DFT results

* Li3Ga7Ge6N16 (P63, #173): DFT-r2SCAN bulk modulus 163 GPa
* HgW2Se2S2 (R-3m): DFT-r2SCAN shear modulus 23 GPa, Young's modulus 58 GPa
* potassium aluminum telluride KAlTe2 (I4/mcm, #140): DFT-HSE06 formation energy -0.93 eV per atom
* BaNi5Ga3 intermetallic (Pmm2, #25): DFT-r2SCAN theoretical band gap 0.00 eV